Computed values

orthorhombic RuAl<sub>6</sub>(110) in Cmcm, #63, terminated by Al over 2 Al by DFT (r2SCAN) -> outer atoms move out from slab middle (Al) -0.04 Å
orthorhombic Y<sub>2</sub>AlGe<sub>3</sub>(101) in Pnma, #62, terminated by Y over Al and Ge by DFT (r2SCAN) -> outer atoms move out from slab middle (Y) -0.17 Å
rhombohedral Ba<sub>6</sub>In<sub>5</sub>N(10-11) in R-3c, #167, terminated by a half layer of N over In by DFT (r2SCAN) -> outer atoms move out from slab middle (N) -0.91 Å
Rb2Pb(SeO4)2 in R-3m, (01-12) surface, ending in O over Rb by DFT (r2SCAN) -> outer atoms move out from slab middle (O) -0.03 Å
rhombohedral Li<sub>3</sub>Ga<sub>2</sub>(10-11) in R-3m, #166, terminated by Li over Ga, Li and Ga by DFT (r2SCAN) -> outer atoms move out from slab middle (Li) 0.47 Å
orthorhombic WRu<sub>6</sub>Al<sub>5</sub>(021) in Cmmm, #65, terminated by a half layer of Al over Ru, Al, Ru, Al, Ru and W by DFT (r2SCAN) -> outer atoms move out from slab middle (Al) -0.17 Å
tetragonal ordered Mg<sub>0.2</sub>Cd<sub>0.8</sub>O(110) in I-4, #82, terminated by a half layer of O over Cd and O by DFT (r2SCAN) -> outer atoms move out from slab middle (O) -0.22 Å
monoclinic ZnGa<sub>2</sub>VO<sub>6</sub>(11-1) in C2/c, #15, terminated by ZnO over Ga by r2SCAN+U -> outer atoms move out from slab middle (O) -0.06 Å, outer atoms move out from slab middle (Zn) -0.43 Å
orthorhombic LiMnPO<sub>4</sub>(011) in Cmcm, #63, terminated by Li over 4 O, P and 2 Mn by r2SCAN+U -> outer atoms move out from slab middle (Li) -0.23 Å
monoclinic Cd<sub>3</sub>Tl<sub>2</sub>Sb<sub>3</sub>(20-1) in C2/m, #12, terminated by Tl over Cd by r2SCAN+rVV10 -> outer atoms move out from slab middle (Tl) -0.43 Å
FeGe2 in I4/mcm, (101) surface, ending in Ge over Fe by DFT (r2SCAN) -> outer atoms move out from slab middle (Ge) -0.10 Å
Sr3Zn2In4 in C2/m, (001) surface, ending in In over Zn by DFT (r2SCAN) -> outer atoms move out from slab middle (In) -1.02 Å
tetragonal TmFe2Si2 (1 0 1) surface in I4/mmm, terminated by a half-occupied layer of Tm, with Fe beneath by DFT (r2SCAN) -> outer atoms move out from slab middle (Tm) -0.29 Å
antifluorite Rb<sub>2</sub>Se(331), terminated by Rb over Se by r2SCAN+rVV10 -> outer atoms move out from slab middle (Rb) 0.02 Å
Zn(BF4)2 in C2/c, (110) surface, ending in F over B by r2SCAN+rVV10 -> outer atoms move out from slab middle (F) 0.06 Å
monoclinic Y<sub>4</sub>Mg<sub>3</sub>Ru<sub>2</sub>(100) in P2/m, #10, terminated by a half layer of Mg over Y by DFT (r2SCAN) -> outer atoms move out from slab middle (Mg) -0.36 Å
monoclinic Ba<sub>3</sub>Zn<sub>2</sub>P<sub>4</sub>(010) in C2/m, #12, terminated by Ba<sub>3</sub>Zn<sub>2</sub>P<sub>4</sub> over Ba<sub>3</sub>Zn<sub>2</sub>P<sub>4</sub> by r2SCAN+rVV10 -> outer atoms move out from slab middle (Ba) -0.06 Å, outer atoms move out from slab middle (P) -0.03 Å, outer atoms move out from slab middle (Zn) -0.19 Å
tetragonal Hf<sub>4</sub>FeCo(110) in I422, #97, terminated by a half layer of Hf over Hf by DFT (r2SCAN) -> outer atoms move out from slab middle (Hf) -0.30 Å
cubic Laves phase LaPt<sub>2</sub>(110), terminated by a half layer of Pt over LaPt by DFT (r2SCAN) -> outer atoms move out from slab middle (Pt) -0.24 Å
hexagonal UPdSb(0001) in P6<sub>3</sub>/mmc, #194, terminated by a half layer of U over PdSb by DFT (r2SCAN) -> outer atoms move out from slab middle (U) -0.48 Å
tetragonal CaPd<sub>2</sub>P<sub>2</sub>(101) in I4/mmm, #139, terminated by a half layer of Ca over Pd by DFT (r2SCAN) -> outer atoms move out from slab middle (Ca) -0.29 Å
KPO3NH3 in P21/c, (011) surface, ending in O over OH by DFT (r2SCAN) -> outer atoms move out from slab middle (O) -0.06 Å
cubic Y<sub>2</sub>V<sub>2</sub>O<sub>7</sub>(211) in Fd-3m, #227, terminated by a half layer of YV over 2 O by DFT (r2SCAN) -> outer atoms move out from slab middle (V) -0.25 Å, outer atoms move out from slab middle (Y) -0.35 Å
monoclinic Ba<sub>2</sub>CaUO<sub>6</sub>(010) in P2<sub>1</sub>/c, #14, terminated by O over O and Ba<sub>2</sub>CaUO<sub>2</sub> by DFT (r2SCAN) -> outer atoms move out from slab middle (O) -0.36 Å
Y2MgMnO6 in C2/m, (110) surface, ending in half a plane of Mg over O by r2SCAN+U -> outer atoms move out from slab middle (Mg) -0.32 Å
CsCuBr3 in C2221, (110) surface, ending in Cs over Br by r2SCAN+rVV10 -> outer atoms move out from slab middle (Cs) -0.30 Å
trigonal AgScSe<sub>2</sub>(10-11) in P-3m1, #164, terminated by a half layer of Ag over Se by DFT (r2SCAN) -> outer atoms move out from slab middle (Ag) -1.44 Å
MgCu2-type NdPt<sub>2</sub>(111), terminated by a half layer of Pt over Nd by DFT (r2SCAN) -> outer atoms move out from slab middle (Pt) -0.07 Å
orthorhombic CdP<sub>2</sub>(110), terminated by Cd over CdP<sub>2</sub> by DFT (r2SCAN) -> outer atoms move out from slab middle (Cd) -0.92 Å
hexagonal Mg<sub>3</sub>In(10-11) in P6<sub>3</sub>/mmc, #194, terminated by MgIn over 2 Mg by DFT (r2SCAN) -> outer atoms move out from slab middle (In) -0.11 Å, outer atoms move out from slab middle (Mg) 0.01 Å
trigonal Cu<sub>2</sub>GaCrO<sub>4</sub>(10-10) in P-3m1, #164, terminated by CuO<sub>2</sub> over GaCr by r2SCAN+U -> outer atoms move out from slab middle (O) -0.05 Å, outer atoms move out from slab middle (Cu) -0.11 Å
tetragonal ErFe2Si2 (1 0 1) surface in I4/mmm, terminated by a half-occupied layer of Er, with Fe beneath by DFT (r2SCAN) -> outer atoms move out from slab middle (Er) -0.28 Å